Simulation summary

## pristine GaN(10-10), Si atom (in C4H13N2Si; bonded to H and 2 N, and to N of the surface) of reacted SiH(NMe2)3 (split into C4H13N2Si (on Ga and N) and C2H6N (on Ga)), at a coverage of 1.01/nm²
r2SCAN+rVV10 results
remark: other products may be lower
internuclear distance of the silicon-hydrogen bond: 1.47 Å
d_min(Si–N): 1.71 Å
maximum Si–N bond length: 1.89 Å
r(Si_ads–N_surf): 1.75 Å
height along the surface normal, measured from the adsorbate-free slab's topmost heavy atom: 1.8 Å

## zinc-blende GaP in F-43m, Si on Ga's site next to interstitial H, charge 0, C3v symmetry
PBEsol at r2SCAN's lattice results
length of the Si–H bond at the defect center in a supercell of 64 lattice sites with single-k-point sampling: 1.565 Å